Calculated properties

r2SCAN meta-GGA predicts that tetragonal Ac₂ONI (space group I4̄m2, #119) has a r²SCAN energy gap without spin-orbit interaction of 1.63 eV.